Calculated properties

With r2SCAN, we obtain for ordered ZnSe0.0625S0.9375 [I-43m, no. 217] a density of 4.22 g/cm^3, a decomposition energy (negative if stable) of 2 meV/atom and a cohesive energy of 3.17 eV per atom.

Calculations on YCu26 [Fm-3m, no. 225] with PBEsol yield a density of 9.01 g/cm^3 and a density of states at the Fermi level of 0.29 per eV per atom.

With r2SCAN, we obtain for Mg26FeO27 [Fm-3m] a density of 3.72 g/cm^3, a decomposition energy (negative if stable) of 11 meV/atom and a cohesive energy of 5.24 eV per atom.

With HSE06, we obtain for Na7Lu8AuS16 [C2, no. 5] a density of 5.29 g/cm^3 and a decomposition energy (negative if stable) of 20 meV/atom.

Calculations on Y2AsSe [P4/mmm, no. 123] with r2SCAN+rVV10 yield a density of 5.75 g/cm^3, a decomposition energy (negative if stable) of 9 meV/atom, a cohesive energy of 5.61 eV per atom and a density of states at the Fermi level of 0.30 per eV per atom.

Calculations on LaRhIn2 [Cmcm, no. 63] with r2SCAN+rVV10 yield a density of 8.56 g/cm^3, a decomposition energy (negative if stable) of -48 meV/atom, a cohesive energy of 4.61 eV per atom and a density of states at the Fermi level of 0.40 per eV per atom.

Calculations on Ca15FeS16 [I4/mmm, no. 139] with r2SCAN yield a density of 2.68 g/cm^3, a decomposition energy (negative if stable) of 32 meV/atom and a cohesive energy of 4.91 eV per atom.

With r2SCAN, we obtain for YMg2Si2 [P4/mmm] a density of 3.19 g/cm^3, a cohesive energy of 3.80 eV per atom and a density of states at the Fermi level of 0.312 per eV per atom.

With HSE06, we obtain for Na7Lu8CuS16 [Cm, no. 8] a density of 5.10 g/cm^3 and a decomposition energy (negative if stable) of 12 meV/atom.

With r2SCAN, we obtain for KTlO2 [R-3m] a density of 7.28 g/cm^3, a decomposition energy (negative if stable) of -131 meV/atom and a cohesive energy of 3.34 eV per atom.

Calculations on LaRhGe2 [Cmcm] with r2SCAN+rVV10 yield a density of 7.86 g/cm^3, a decomposition energy (negative if stable) of -11 meV/atom, a cohesive energy of 5.49 eV per atom and a density of states at the Fermi level of 0.44 per eV per atom.

Calculations on HfSi31 [I-43m, no. 217] with r2SCAN yield a density of 2.64 g/cm^3, a decomposition energy (negative if stable) of 127 meV/atom and a cohesive energy of 4.65 eV per atom.

With r2SCAN, we obtain for CdZn3Se4 [P-43m] a density of 5.37 g/cm^3, a decomposition energy (negative if stable) of 14 meV/atom and a cohesive energy of 2.76 eV per atom.

With r2SCAN, we obtain for CeMg2Si2 [P4/mmm, no. 123] a density of 3.89 g/cm^3, a decomposition energy (negative if stable) of -17 meV/atom, a cohesive energy of 3.83 eV per atom and a density of states at the Fermi level of 0.51 per eV per atom.

Calculations on Y2SnTe [P4/mmm] with r2SCAN+rVV10 yield a density of 5.98 g/cm^3, a decomposition energy (negative if stable) of 19 meV/atom, a cohesive energy of 4.94 eV per atom and a density of states at the Fermi level of 0.24 per eV per atom.

With r2SCAN, we obtain for ordered Hf0.5Zr0.5Os [Fm-3m, no. 225] a density of 15.60 g/cm^3, a decomposition energy (negative if stable) of 2 meV/atom, a cohesive energy of 7.77 eV per atom and a density of states at the Fermi level of 0.14 per eV per atom.

Calculations on W2B [I4/mcm, no. 140] with r2SCAN+rVV10 yield a density of 17.19 g/cm^3, a cohesive energy of 7.97 eV per atom and a density of states at the Fermi level of 0.536 per eV per atom. Experimentally, it has a density of 17.09 g/cm³ (tetragonal, theoretical (X-ray) density).

Calculations on GaN with r2SCAN yield a density of 6.09 g/cm^3, a decomposition energy (negative if stable) of -625 meV/atom and a cohesive energy of 4.44 eV per atom. As measured, it has a density of 6.1 g/cm³ (298 K) and a cohesive energy of 4.53 eV per atom (wurtzite).